Computed values

When Pd6LaCa5 (Cmmm) is calculated with r2SCAN meta-GGA, the imaginary dielectric function ε_2 (interband only) at 3 eV is 6.7 and the imaginary dielectric function ε_2 (interband only) at 5 eV is 4.8.

When ZrSnSb (Fddd) is calculated with r2SCAN meta-GGA, the imaginary dielectric function ε_2 (interband only) at 0.5 eV is 37, the imaginary dielectric function ε_2 (interband only) at 0.75 eV is 34, the imaginary dielectric function ε_2 (interband only) at 1 eV is 36, the imaginary dielectric function ε_2 (interband only) at 1.25 eV is 29, the imaginary dielectric function ε_2 (interband only) at 1.5 eV is 25 and the imaginary dielectric function ε_2 (interband only) at 2 eV is 24.

When AlZnPdSc (F-43m) is calculated with r2SCAN meta-GGA, the imaginary dielectric function ε_2 (interband only) at 0.5 eV is 19, the imaginary dielectric function ε_2 (interband only) at 0.75 eV is 20, the imaginary dielectric function ε_2 (interband only) at 1 eV is 16, the imaginary dielectric function ε_2 (interband only) at 1.25 eV is 37, the imaginary dielectric function ε_2 (interband only) at 1.5 eV is 34 and the imaginary dielectric function ε_2 (interband only) at 2 eV is 12.

We ran r2SCAN meta-GGA on ScTi2N (Cmmm) and found that its imaginary dielectric function ε_2 (interband only) at 0.5 eV is 24, its imaginary dielectric function ε_2 (interband only) at 0.75 eV is 25, its imaginary dielectric function ε_2 (interband only) at 1 eV is 29, its imaginary dielectric function ε_2 (interband only) at 1.25 eV is 23, its imaginary dielectric function ε_2 (interband only) at 1.5 eV is 21 and its imaginary dielectric function ε_2 (interband only) at 2 eV is 18.

When AlNiCoZr (F-43m) is calculated with r2SCAN meta-GGA, the imaginary dielectric function ε_2 (interband only) at 3 eV is 13 and the imaginary dielectric function ε_2 (interband only) at 5 eV is 14.

We ran r2SCAN meta-GGA on IrLa3C4 (C2/m) and found that its imaginary dielectric function ε_2 (interband only) at 0.5 eV is 47, its imaginary dielectric function ε_2 (interband only) at 0.75 eV is 42, its imaginary dielectric function ε_2 (interband only) at 1 eV is 39, its imaginary dielectric function ε_2 (interband only) at 1.25 eV is 31, its imaginary dielectric function ε_2 (interband only) at 1.5 eV is 18 and its imaginary dielectric function ε_2 (interband only) at 2 eV is 9.0.

We ran r2SCAN meta-GGA on RhRuCa2Ge2 (P-4m2) and found that its imaginary dielectric function ε_2 (interband only) at 3 eV is 9.9 and its imaginary dielectric function ε_2 (interband only) at 5 eV is 6.7.

When Ni4GeP (Pnma) is calculated with r2SCAN meta-GGA, the imaginary dielectric function ε_2 (interband only) at 3 eV is 11 and the imaginary dielectric function ε_2 (interband only) at 5 eV is 8.6.

When Zn4VSc (F-43m) is calculated with r2SCAN meta-GGA, the imaginary dielectric function ε_2 (interband only) at 0.5 eV is 25, the imaginary dielectric function ε_2 (interband only) at 0.75 eV is 11, the imaginary dielectric function ε_2 (interband only) at 1 eV is 13, the imaginary dielectric function ε_2 (interband only) at 1.25 eV is 19, the imaginary dielectric function ε_2 (interband only) at 1.5 eV is 15 and the imaginary dielectric function ε_2 (interband only) at 2 eV is 27.

We ran r2SCAN meta-GGA on InAg7Sr2 (P-4m2) and found that its imaginary dielectric function ε_2 (interband only) at 3 eV is 2.9 and its imaginary dielectric function ε_2 (interband only) at 5 eV is 3.4.

When Al3FeLa (Pm-3m) is calculated with r2SCAN meta-GGA, the imaginary dielectric function ε_2 (interband only) at 0.5 eV is 20, the imaginary dielectric function ε_2 (interband only) at 0.75 eV is 29, the imaginary dielectric function ε_2 (interband only) at 1 eV is 19, the imaginary dielectric function ε_2 (interband only) at 1.25 eV is 17, the imaginary dielectric function ε_2 (interband only) at 1.5 eV is 23 and the imaginary dielectric function ε_2 (interband only) at 2 eV is 17.

We ran r2SCAN meta-GGA on In2Mg3K (Immm) and found that its imaginary dielectric function ε_2 (interband only) at 0.5 eV is 38, its imaginary dielectric function ε_2 (interband only) at 0.75 eV is 30, its imaginary dielectric function ε_2 (interband only) at 1 eV is 20, its imaginary dielectric function ε_2 (interband only) at 1.25 eV is 14, its imaginary dielectric function ε_2 (interband only) at 1.5 eV is 14 and its imaginary dielectric function ε_2 (interband only) at 2 eV is 27.